{"formula": "reaction Cu(C2H5)* + H* → Cu* + C2H6* on Al-terminated θ-CuAl2(001)", "xc": "rev-vdW-DF2", "Cu-C bond length in the transition state (breaking bond) [Å]": 2.09, "C–H distance in the transition state, forming bond [Å]": 1.69, "absolute value of the transition-state imaginary frequency, frozen slab [cm^-1]": 1043, "net atomic Bader charges summed over the adsorbate in the transition state [e]": -0.90, "zero-point energy correction to the forward activation energy [eV]": 0.00}
{"formula": "Ti-site-substituted TiO2 of α-PbO2 type containing 7 Sn per 8-formula-unit cell", "case": "single quasirandom supercell with C2 symmetry at zero stress", "xc": "r2SCAN+rVV10", "remark": "not checked against measurements; the α-PbO2-type cell's phonons weren't tested", "mean bond distance around Sn [Å]": 2.061, "Sn effective coordination number": 5.9, "mean bond distance around Ti [Å]": 1.969, "Ti effective coordination number": 5.8}
{"formula": "3C-silicon carbide", "sg": "F-43m, #216", "case": "C_{i}, lowest-energy structure taken separately for each charge", "xc": "HSE06", "remark": "not checked against measurements", "V_rel (q = +1, E_F = VBM) [Å^3]": 11.8, "relaxation volume for q = +1, E_F at the CBM [Å^3]": 11.4, "lowest (most negative or least positive) strain derivative of the formation energy among defect orientations, (001) biaxial tension, charge state +1, Fermi level at the valence band maximum [meV/%]": -368, "maximum dE_f/dε over defect orientations for biaxial tensile strain in the (001) plane, q = +1, E_F at the VBM [meV/%]": -107, "minimum ∂E_form/∂ε over orientations, uniaxial tension along [110] with lateral relaxation, charge state +1, Fermi level at E_v [meV/%]": -195, "max. dE_f/dε over orientations (uniaxial stress ∥ [110], tensile ε > 0, q = +1, E_F = E_VBM) [meV/%]": -57}
{"formula": "Cu(111) (bare) versus SiOCH, represented by methylated amorphous SiO2 with 2.8 Si–CH3 and 1.4 OH per nm²", "case": "initial uptake of bis(ethylcyclopentadienyl)ruthenium after the inhibitor 1-hexyne (100 Pa; a layer with a one-molecule gap in each cell wherever it stays), p_precursor = 10 Pa", "xc": "transition-state theory on optB88-vdW//r2SCAN+rVV10 (no better than guessing on published processes)", "remark": "r2SCAN+rVV10 missed its lab check on sticking probabilities; first steps on ideal surfaces, not a film's selectivity; one patch of a glass that a learned potential made; the limits are for a further step that takes 1 s or no time; the slab may have a lower form; this approach missed its lab check on selectivity; uptake on Cu(111) is rough; uptake on SiOCH may be too high", "lower limit of the common logarithm of the Cu(111)-to-SiOCH uptake-rate ratio at 150 °C": 9.4, "upper estimate of log10 of the uptake rate on Cu(111) relative to SiOCH at 150 °C": 18.1}
{"formula": "fluorinated wz-ZnO(10-10) (11.9 F/nm²) with adsorbed CF2", "case": "molecular adsorption, coverage 0.75 nm⁻²", "xc": "HSE06-D3//r2SCAN+rVV10", "remark": "not checked against measurements; the surface is metastable, as it has a lower form; at best metastable, as a reacted form is lower in r2SCAN+rVV10; a bond of the surface opens", "electronic adsorption energy ΔE_ads, exothermic negative [eV]": -1.73}
{"formula": "H atom adsorbed on Mo(110) at an I precoverage of 6.2 nm⁻²", "case": "lateral cell area: 1.12 nm²", "xc": "RPBE//rev-vdW-DF2", "remark": "the same calculation in rev-vdW-DF2 missed its lab check on clean surfaces", "formation energy relative to H2(g) [eV]": -0.43, "adsorption energy difference from the bare surface (positive if weaker) [eV]": 0.15}
{"formula": "nitrogen incorporated in place of oxygen in an amorphous oxide of In, Ga and Zn in the atomic ratio 2:1:1", "case": "averaged over 3 sites with the defect anion coordinated by 2 In and 2 Zn, E_F at the CBM, referenced to ½N2 and ½O2", "xc": "HSE06", "remark": "a learned potential made the glass; not checked against measurements, and a related check on crystals missed; a single hole may be bound too weakly", "E^f (q = 0) [eV]": 4.84}
{"formula": "amorphous In-Ga-Zn oxide (In:Ga:Zn = 1:3:2)", "case": "Ga atom (bonded to 4 O; 3.22 Å from the defect) at an O vacancy (charge 0; the missing O was bonded to 2 In and 1 Ga; nearest metals In at 1.6 Å, Ga at 1.9 Å, In at 2.0 Å, Ga at 3.2 Å and Ga at 3.2 Å)", "xc": "HSE06 on r2SCAN geometries", "remark": "such values missed their lab check; a learned potential made the glass", "nuclear quadrupole coupling constant C_Q of ⁷¹Ga [MHz]": 23.6}
{"formula": "one He atom on free-standing pristine monolayer 1T-HfS2", "xc": "transition-state theory on rev-vdW-DF2 on r2SCAN+rVV10 geometries", "remark": "not checked against measurements; bonds of the sheet break open; rough, by a factor of ten or more; no tunnelling", "base-10 logarithm of the membrane-crossing rate per opening in s⁻¹ from the gas phase at 1 bar and 25 °C": -50.0, "base-10 logarithm of the membrane-crossing rate per opening in s⁻¹ from the gas phase at 1 bar and 400 °C": -18.4}
{"formula": "OSG network (SiCOH) of composition Si27C18O45H54 with 1.5 silicon atoms per CH3 group", "case": "reaction Si-O + H2S → Si-SH + H-O of one molecule with one Si-O bond, for one representative 1.62 Å Si–O bond, attacked Si coordinated by 4 O, leaving O by 2 Si, Si–O–Si angle 139°", "xc": "PBE0-D3(BJ) on r2SCAN+rVV10 geometries", "remark": "the glass is a bond-switching model", "calculated E_g (Γ point, unreacted cell without the molecule) [eV]": 7.97, "calculated Γ–Γ gap of the periodic cell at the reactant-complex geometry [eV]": 6.71, "calculated E_g(Γ) at the transition state [eV]": 6.36, "calculated band gap E_g of the simulation cell (Γ point, product) [eV]": 6.77}
{"formula": "SiOCH, modeled as methylated amorphous SiO2 with 2.8 Si-CH3 and 1.4 OH per nm²", "case": "reaction pyrrole → NC4H4* + H* (by N-H scission, opening one of the surface's Si-O bonds), cell footprint 1.45 nm², gas pressure set to 10 Pa", "xc": "transition-state theory on ωB97M-V//r2SCAN+rVV10", "remark": "r2SCAN+rVV10 missed its lab check on sticking probabilities; one patch of a glass that a learned potential made; the slab may have a lower form; with estimated vibrations", "log10 of the first-order rate constant for reaction of the adsorbed species, in s⁻¹, at 250 °C": -8.6}
{"formula": "HfCl4 on a chlorinated rutile TiO2(110) slab with 2.6 terminal and 2.6 bridging Cl per square nanometre", "case": "molecular adsorption, coverage 0.87 nm⁻²", "xc": "r2SCAN+rVV10", "shortest interfacial Hf-Cl bond, adsorbate Hf to substrate Cl [Å]": 2.83, "shortest interfacial Cl-Ti bond, adsorbate Cl to substrate Ti [Å]": 2.38, "shortest interfacial Hf-O bond, adsorbate Hf to substrate O [Å]": 2.17, "largest Hf-Cl bond length change upon adsorption [Å]": 0.379}
{"formula": "the gas-phase reaction AsH2(OEt) → AsH2(OH) + C2H4", "xc": "transition-state theory on r2SCAN-D4//PBE0-D3(BJ)", "remark": "not checked against measurements", "lg(k∞/s⁻¹) at T = 200 °C": -12.6, "lg(k∞/s⁻¹) at T = 300 °C": -7.9, "lg(k∞/s⁻¹) at T = 400 °C": -4.6}
{"formula": "zinc-blende GeSi", "case": "Zn_{i}", "xc": "DD-RSH-CAM", "remark": "a lower state may be missing; a further charge may be stable; a charge may not be stable; this method missed its lab check", "highest stable charge state [e]": 2}
{"formula": "rhombohedral Bi2Te3", "sg": "R-3m", "case": "C on Te's site, on the 6c site with 3 Bi + 2 Te neighbours at a mean 3.36 Å", "xc": "r2SCAN+rVV10", "remark": "this charge state isn't settled", "d_NN(C–Te) at q = +3 [Å]": 2.04, "displacement of C from the lattice site in charge state +3 [Å]": 4.61, "d_NN(C–Bi) at q = -1 [Å]": 2.33, "displacement of C from the lattice site in charge state -1 [Å]": 0.93, "d_NN(C–Bi) at q = -2 [Å]": 2.26, "displacement of C from the lattice site in charge state -2 [Å]": 0.71}
{"formula": "the gas-phase reaction GeMe3(OiPr) → GeMe2(OiPr) + Me", "xc": "ωB97M(2)//PBE0-D3(BJ)", "bond dissociation energy at 298 K (as an enthalpy) [kJ/mol]": 340.2}